{"formula": "CCCC(ads) → CCC(ads) + C(ads) on Si-terminated NbSi2(10-12)", "xc": "optB88-vdW//rev-vdW-DF2", "remark": "the same calculation in rev-vdW-DF2 missed its lab check; the surface itself rearranges", "activation barrier from the adsorbed reactant [eV]": 1.47}
{"formula": "insertion reaction WF6 + SiCl2 → W(SiCl2F)F5 in the gas phase", "xc": "r²SCAN-D4//ωB97X-D3(BJ)", "remark": "the same calculation in ωB97M-V missed its lab check on activation energies", "activation enthalpy at 298 K (from separated reactants, singlet path) [kJ/mol]": 36.0}
{"formula": "single Ta atom on freestanding monolayer h-BN with a divacancy", "case": "where it lands", "xc": "r²SCAN+rVV10", "remark": "this method missed its lab check", "distance from the sheet's mid-plane [Å]": 1.05}
{"formula": "amorphous Al2O3 with 7.2 OH/nm²", "case": "MoO2Cl2 adsorbed on a full inhibitor layer of (dimethylamino)trimethylsilane (bound by SiMe3(NMe2) + H* → SiC3H9* + C2H7N; 2.7 per nm²), 1.11 nm² cell, gas at 10 Pa", "xc": "transition-state theory on r²SCAN+rVV10", "remark": "not checked against measurements; one patch of a glass that a learned potential made; the slab has a lower form; with estimated vibrations", "log10 of the equilibrium fractional coverage by the intact molecule, ignoring reactions (400 °C)": -8.5}
{"formula": "decomposition of chemisorbed or physisorbed Ti(NH3)Cl to surface-bound Ti(NH2)Cl and H on N/Ti-terminated TiN(100)", "xc": "optB88-vdW//rev-vdW-DF2", "remark": "this method puts whole depositions too far uphill", "reaction energy (each species adsorbed separately) [eV]": -0.92}
{"formula": "wz-AlN:Ca,Si with 16.7% Ca and 16.7% Si as percentages of all cation sites", "case": "(0001) film at -2% biaxial strain, one quasi-random Al32Ca8Si8N48 cell, single domain", "xc": "r2SCAN", "remark": "not checked against measurements", "piezoelectric constant e31 [C/m²]": -0.82, "piezoelectric constant e15 [C/m²]": -0.49, "piezoelectric constant e31,f of a clamped film [C/m²]": -0.91}
{"formula": "CH adsorbed on Ru/Si-terminated CsCl-type RuSi(110)", "xc": "optB88-vdW//rev-vdW-DF2", "remark": "the same calculation in rev-vdW-DF2 missed its lab check", "formation energy (against CH4(g) and H2(g)) [eV]": 1.55}
{"formula": "2×1-reconstructed Si(100) slab with both atoms of every dimer singly Cl-terminated", "case": "C atom (in C4H10AlO; bonded to 3 H and Al) of reacted AlMe2(OiPr) (split into C4H10AlClO (with Cl from the slab, with no bond to the surface) and CH3 (on Si)), coverage 0.85 per nm²", "xc": "r²SCAN+rVV10", "remark": "other products may be lower", "bond length C-H [Å]": 1.09, "bond length C-Al [Å]": 1.93, "height above the adsorbate-free surface's top heavy atom [Å]": 3.2}
{"formula": "hydroxylated monoclinic ZrO2(-111) facet bearing 4.5 bridging OH groups per square nanometer", "case": "reaction O-H* + HfCl4 → O-HfCl3* + HCl at a full inhibitor layer of (dimethylamino)trimethylsilane (bound by SiMe3(NMe2) + H* → SiC3H9* + C2H7N; 3.0 per nm²), less one molecule per cell,, 1.33 nm² cell, gas at 10 Pa", "xc": "transition-state theory on r²SCAN+rVV10", "remark": "not checked against measurements; with estimated vibrations", "log10 of the net rate per site in s⁻¹, ignoring competing reactions (150 °C)": 4.1, "log10 of the net rate per site in s⁻¹, ignoring competing reactions (250 °C)": 4.1, "log10 of the net rate per site in s⁻¹, ignoring competing reactions (350 °C)": 4.1}
{"formula": "MgO", "sg": "Fm-3m", "case": "vacancy of Mg, charge +2, spin 2, about D4h symmetry, nucleus: Mg with 6 O at 2.06 to 2.11 Å, 4.74 Å from the atom with the most spin, mean of 2 alike", "xc": "DD-PBE0 on HSE06 geometries", "remark": "HSE06, which gave the structure, may spread the hole too far", "quadrupole coupling eQVzz/h of ²⁵Mg [MHz]": -1.69, "net spin on the atom (in its Voronoi cell) [electrons]": 0.002}
{"formula": "gas-phase dissociative electron attachment e⁻ + NEt3 → CH3CHN(CH2CH3)2⁻ + H", "case": "parent molecule: triethylamine", "xc": "CCSD(T)//ωB97X-D3(BJ)", "remark": "not checked against measurements", "thermochemical threshold energy at 0 K [eV]": 4.02}
{"formula": "gas-phase DEA reaction AlHI2 + e⁻ → AlHI⁻ + I", "xc": "CCSD(T)//ωB97X-D3(BJ)", "remark": "not checked against measurements", "thermochemical threshold energy at 0 K [eV]": 1.54}
{"formula": "amorphous In-Ga-Zn oxide (In:Ga:Zn = 10:1:1)", "case": "In atom (bonded to 6 O; 3.61 Å from the defect) at interstitial H (charge -1; as H on metal; nearest metals In at 1.9 Å, In at 2.2 Å, In at 2.6 Å, In at 3.2 Å and In at 3.3 Å)", "xc": "r2SCAN", "remark": "not checked against measurements; a learned potential made the glass; usually not the lowest form at this charge; without the cell's charged background, about 0.2 eV higher per unit of positive charge; with the core hole its sign may differ", "initial-state In 1s binding-energy shift (relative to its element's mean in the defect-free film) [eV]": 0.04, "initial-state In 1s binding-energy shift (relative to the same atom without the defect) [eV]": 0.01}
{"formula": "Nb", "case": "Cu substitutional (CuNb)", "xc": "r2SCAN", "remark": "the same calculation in PBEsol missed its lab check", "isotropic principal value of the elastic dipole (positive if it expands the crystal) [eV]": -6.5}
{"formula": "bare Cu(111)", "case": "reaction MoO2Cl2 → MoO2Cl* + Cl* at a full inhibitor layer of acetylacetone (enol) (bound by Hacac → C5H7O2* + ½ H2; 2.7 per nm²), 1.48 nm² cell", "xc": "rev-vdW-DF2//r²SCAN+rVV10", "remark": "not checked against measurements; the inhibitors move aside, over an unknown barrier", "reaction energy (from the separated reactants to the adsorbed products) [eV]": -1.33}
{"formula": "amorphous multicomponent oxide with In, Ga and Zn cations in a mole ratio of 1:3:2", "case": "O atom (bonded to 1 Ga and 2 Zn at 1.81 to 1.99 Å), defect-free, quenched sample 3", "xc": "r2SCAN", "remark": "such values missed their lab check; a learned potential made the glass", "quadrupole coupling C_Q of ¹⁷O [MHz]": 6.31, "field-gradient asymmetry η": 0.31}